First-principles data

CrBi<sub>4</sub>Te<sub>7</sub> (C2/m), biaxially strained by +0.8% in the (010) plane / DFT-r2SCAN / magnetization M: 0.3 μ_B/atom
ReNiSn (P-43m) / DFT-PBEsol / DOS within ~0.4 eV of E<sub>F</sub>: 1.021 states/eV per atom / spin polarization near the Fermi level: 0.74 % / largest local magnetic moment (spin contribution): 0.192 μ_B / relative energy vs. F-43m ordering: -77.64 meV atom⁻¹
Ba2TcSe4 (I4/mmm), +2.4% biaxial strain in the (100) plane, other dimensions held / DFT-r2SCAN / DOS within ~0.2 eV of E<sub>F</sub>: 0.613 states/eV per atom / strain energy: 11.06 meV atom⁻¹ / average in-plane normal stress (+ tensile, − compressive): 2.550 GPa
Ag<sub>3</sub>SO<sub>4</sub>F (P-43m) / DFT-PBEsol / C44: 3.66 GPa / Voigt-Reuss-Hill Poisson ratio ν<sub>VRH</sub>: 0.475 / polycrystalline longitudinal sound velocity: 3.685 km s⁻¹ / v<sub>t</sub> (polycrystal): 0.810 km s⁻¹ / elastic Debye temperature θ<sub>D</sub>: 115.7 K